Computed values

1. trigonal Sc₆Cs₂GeTe₈ (P3̄1m): r2SCAN+rVV10 B_0 35 GPa